[DFT-PBEsol] layered hexagonal Al₀.₇₅Sc₀.₂₅N doped with 12.5 cat% La, held flat, fully relaxed, single Al₃₀Sc₁₂La₆N₄₈ SQS (remark: not checked against measurements): E − E_wz = 120.2 meV per formula unit
[RPBE + defect scattering theory] cubic Cu (No. 225), substitutional tellurium atom (TeCu): specific residual resistivity (dilute limit) = 7.47 μΩ cm per at.%
[r2SCAN ΔSCF on HSE06 geometries] SiO₂ on the Si₃N₄ substrate in model 2, Si atom (bonded to 4 N at 1.71 to 1.78 Å; 5.1 Å into the amorphous Si3N4 from the interface) in a stack (remark: atoms' shifts narrowly missed their lab check; one small model of the interface; the frozen core made Si's shifts 12% too large in test molecules): Si 2p CLS vs. mean BE inside a-Si₃N₄ = -0.03 eV
[r2SCAN+rVV10] I41/amd TiO₂ (anatase) as a freestanding (001) slab 6 cation layers thick, (2×2) surface cell of 57 Å², 1 NH₃ adsorbed per side (remark: not checked against measurements): effective CN in cation plane 1, numbered from the surface inward and averaged over both faces = 4.2, effective CN in cation plane 2, numbered from the surface inward and averaged over both faces = 5.9, effective CN in cation plane 3, numbered from the surface inward and averaged over both faces = 6.0